Computed values

| crystal | space group | functional | average nearest-neighbor distance at the 2-coordinate Mg site [Å] |
|---|---|---|---|
| H4MgO2BrCl | Cm | GGA-PBE | 2.041 |